DFT results

We ran r2SCAN on trigonal MgZn2Sb2 (P-3m1, no. 164) and found that its interband imaginary permittivity ε″ at 3 eV is 35 and its interband imaginary permittivity ε″ at 5 eV is 8.0. We ran r2SCAN on TiFeRh4Zn2 (P4/mmm) and found that its interband imaginary permittivity ε″ at 3 eV is 25 and its interband imaginary permittivity ε″ at 5 eV is 7.6. When monoclinic La3Au2Sn2 (C2/m, no. 12) is calculated with r2SCAN, the interband imaginary permittivity ε″ at 3 eV is 11 and the interband imaginary permittivity ε″ at 5 eV is 9.1. When hexagonal PrCd2 (P6/mmm, no. 191) is calculated with r2SCAN, the interband imaginary permittivity ε″ at 0.5 eV is 25, the interband imaginary permittivity ε″ at 0.75 eV is 31, the interband imaginary permittivity ε″ at 1 eV is 30, the interband imaginary permittivity ε″ at 1.25 eV is 24, the interband imaginary permittivity ε″ at 1.5 eV is 27 and the interband imaginary permittivity ε″ at 2 eV is 11. When monoclinic Mg4Zn2In5 (P2/m, no. 10) is calculated with r2SCAN, the interband imaginary permittivity ε″ at 3 eV is 7.1 and the interband imaginary permittivity ε″ at 5 eV is 1.5. When tetragonal Ca2HfPt4Ga3 (P-4m2, no. 115) is calculated with r2SCAN, the interband imaginary permittivity ε″ at 3 eV is 8.9 and the interband imaginary permittivity ε″ at 5 eV is 7.0. When TiRuPdAl (P4mm) is calculated with r2SCAN, the interband imaginary permittivity ε″ at 0.5 eV is 42, the interband imaginary permittivity ε″ at 0.75 eV is 19, the interband imaginary permittivity ε″ at 1 eV is 12, the interband imaginary permittivity ε″ at 1.25 eV is 16, the interband imaginary permittivity ε″ at 1.5 eV is 24 and the interband imaginary permittivity ε″ at 2 eV is 19. We ran r2SCAN on Ti3VGe2C2 (P3m1) and found that its interband imaginary permittivity ε″ at 0.5 eV is 41, its interband imaginary permittivity ε″ at 0.75 eV is 31, its interband imaginary permittivity ε″ at 1 eV is 33, its interband imaginary permittivity ε″ at 1.25 eV is 24, its interband imaginary permittivity ε″ at 1.5 eV is 19 and its interband imaginary permittivity ε″ at 2 eV is 17. When hexagonal Sr2Ag2BiAs (P-6m2, no. 187) is calculated with r²SCAN+rVV10, the interband imaginary permittivity ε″ at 3 eV is 14 and the interband imaginary permittivity ε″ at 5 eV is 6.1. We ran r2SCAN on hexagonal Ca3PtIn5 (P-62m, no. 189) and found that its interband imaginary permittivity ε″ at 3 eV is 9.1 and its interband imaginary permittivity ε″ at 5 eV is 4.1. We ran r2SCAN on tetragonal TaRh5Al4 (P4/mmm, no. 123) and found that its interband imaginary permittivity ε″ at 3 eV is 13 and its interband imaginary permittivity ε″ at 5 eV is 7.9. We ran r2SCAN on orthorhombic Fe5Pd (Cmmm, no. 65) and found that its interband imaginary permittivity ε″ at 0.5 eV is 37, its interband imaginary permittivity ε″ at 0.75 eV is 28, its interband imaginary permittivity ε″ at 1 eV is 27, its interband imaginary permittivity ε″ at 1.25 eV is 23, its interband imaginary permittivity ε″ at 1.5 eV is 20 and its interband imaginary permittivity ε″ at 2 eV is 15. We ran r2SCAN on cubic EuPd3B (Pm-3m, no. 221) and found that its interband imaginary permittivity ε″ at 0.5 eV is 81, its interband imaginary permittivity ε″ at 0.75 eV is 33, its interband imaginary permittivity ε″ at 1 eV is 20, its interband imaginary permittivity ε″ at 1.25 eV is 14, its interband imaginary permittivity ε″ at 1.5 eV is 11 and its interband imaginary permittivity ε″ at 2 eV is 18. When orthorhombic ErAu (Cmcm, no. 63) is calculated with r2SCAN, the interband imaginary permittivity ε″ at 3 eV is 4.0 and the interband imaginary permittivity ε″ at 5 eV is 6.6. When Y3Sc4Ir4 (Immm) is calculated with r2SCAN, the interband imaginary permittivity ε″ at 3 eV is 14 and the interband imaginary permittivity ε″ at 5 eV is 7.9. We ran r2SCAN on Sr2YPd4Ge3 (P-4m2) and found that its interband imaginary permittivity ε″ at 3 eV is 8.2 and its interband imaginary permittivity ε″ at 5 eV is 6.2. We ran r2SCAN on hexagonal ordered Hf0.5Ti0.5N (P63/mmc, no. 194) and found that its interband imaginary permittivity ε″ at 0.5 eV is 9.3, its interband imaginary permittivity ε″ at 0.75 eV is 19, its interband imaginary permittivity ε″ at 1 eV is 29, its interband imaginary permittivity ε″ at 1.25 eV is 37, its interband imaginary permittivity ε″ at 1.5 eV is 38 and its interband imaginary permittivity ε″ at 2 eV is 28. When SrPt4Bi12 (Im-3) is calculated with r²SCAN+rVV10, the interband imaginary permittivity ε″ at 3 eV is 13 and the interband imaginary permittivity ε″ at 5 eV is 6.2. We ran r2SCAN on orthorhombic Nb2Al3 (Fdd2, no. 43) and found that its interband imaginary permittivity ε″ at 0.5 eV is 58, its interband imaginary permittivity ε″ at 0.75 eV is 39, its interband imaginary permittivity ε″ at 1 eV is 27, its interband imaginary permittivity ε″ at 1.25 eV is 22, its interband imaginary permittivity ε″ at 1.5 eV is 20 and its interband imaginary permittivity ε″ at 2 eV is 18. We ran r2SCAN on tetragonal La2Ni3AgSi4 (P-4m2, no. 115) and found that its interband imaginary permittivity ε″ at 0.5 eV is 42, its interband imaginary permittivity ε″ at 0.75 eV is 32, its interband imaginary permittivity ε″ at 1 eV is 28, its interband imaginary permittivity ε″ at 1.25 eV is 23, its interband imaginary permittivity ε″ at 1.5 eV is 15 and its interband imaginary permittivity ε″ at 2 eV is 13. We ran r2SCAN on Ca3CuAl3Ge2 (P-62m) and found that its interband imaginary permittivity ε″ at 0.5 eV is 7.9, its interband imaginary permittivity ε″ at 0.75 eV is 11, its interband imaginary permittivity ε″ at 1 eV is 32, its interband imaginary permittivity ε″ at 1.25 eV is 38, its interband imaginary permittivity ε″ at 1.5 eV is 29 and its interband imaginary permittivity ε″ at 2 eV is 28. When monoclinic Y2Pt6Sn (C2/m, no. 12) is calculated with r2SCAN, the interband imaginary permittivity ε″ at 0.5 eV is 66, the interband imaginary permittivity ε″ at 0.75 eV is 37, the interband imaginary permittivity ε″ at 1 eV is 31, the interband imaginary permittivity ε″ at 1.25 eV is 32, the interband imaginary permittivity ε″ at 1.5 eV is 29 and the interband imaginary permittivity ε″ at 2 eV is 23. When cubic SmPt4In (F-43m, no. 216) is calculated with r2SCAN, the interband imaginary permittivity ε″ at 0.5 eV is 64, the interband imaginary permittivity ε″ at 0.75 eV is 48, the interband imaginary permittivity ε″ at 1 eV is 26, the interband imaginary permittivity ε″ at 1.25 eV is 31, the interband imaginary permittivity ε″ at 1.5 eV is 25 and the interband imaginary permittivity ε″ at 2 eV is 28. When orthorhombic In (indium) (Cmce, no. 64) is calculated with r2SCAN, the interband imaginary permittivity ε″ at 3 eV is 13 and the interband imaginary permittivity ε″ at 5 eV is 2.5. When orthorhombic La2Ga4Al3 (Cmce, no. 64) is calculated with r2SCAN, the interband imaginary permittivity ε″ at 0.5 eV is 95, the interband imaginary permittivity ε″ at 0.75 eV is 58, the interband imaginary permittivity ε″ at 1 eV is 46, the interband imaginary permittivity ε″ at 1.25 eV is 45, the interband imaginary permittivity ε″ at 1.5 eV is 46 and the interband imaginary permittivity ε″ at 2 eV is 31. When tetragonal Pd9AlSn2 (P4/mmm, no. 123) is calculated with r2SCAN, the interband imaginary permittivity ε″ at 0.5 eV is 43, the interband imaginary permittivity ε″ at 0.75 eV is 31, the interband imaginary permittivity ε″ at 1 eV is 27, the interband imaginary permittivity ε″ at 1.25 eV is 43, the interband imaginary permittivity ε″ at 1.5 eV is 49 and the interband imaginary permittivity ε″ at 2 eV is 33. We ran r2SCAN on tetragonal YPt2Al2 (I4/mmm, no. 139) and found that its interband imaginary permittivity ε″ at 0.5 eV is 57, its interband imaginary permittivity ε″ at 0.75 eV is 51, its interband imaginary permittivity ε″ at 1 eV is 29, its interband imaginary permittivity ε″ at 1.25 eV is 25, its interband imaginary permittivity ε″ at 1.5 eV is 21 and its interband imaginary permittivity ε″ at 2 eV is 9.8. We ran r2SCAN on monoclinic Sr2MgAg2 (C2/m, no. 12) and found that its interband imaginary permittivity ε″ at 3 eV is 2.9 and its interband imaginary permittivity ε″ at 5 eV is 2.3. We ran r2SCAN on orthorhombic La3Ni2Ge7 (Cmmm, no. 65) and found that its interband imaginary permittivity ε″ at 0.5 eV is 66, its interband imaginary permittivity ε″ at 0.75 eV is 44, its interband imaginary permittivity ε″ at 1 eV is 42, its interband imaginary permittivity ε″ at 1.25 eV is 38, its interband imaginary permittivity ε″ at 1.5 eV is 33 and its interband imaginary permittivity ε″ at 2 eV is 20. We ran r2SCAN on Ca2Au2Sn3 (C2/m) and found that its interband imaginary permittivity ε″ at 3 eV is 11 and its interband imaginary permittivity ε″ at 5 eV is 5.3. When orthorhombic Ba2Ga3Sn (Pmm2, no. 25) is calculated with r2SCAN, the interband imaginary permittivity ε″ at 3 eV is 14 and the interband imaginary permittivity ε″ at 5 eV is 8.2. We ran r2SCAN on Pd3InAl (P21/m) and found that its interband imaginary permittivity ε″ at 0.5 eV is 96, its interband imaginary permittivity ε″ at 0.75 eV is 51, its interband imaginary permittivity ε″ at 1 eV is 32, its interband imaginary permittivity ε″ at 1.25 eV is 28, its interband imaginary permittivity ε″ at 1.5 eV is 16 and its interband imaginary permittivity ε″ at 2 eV is 12.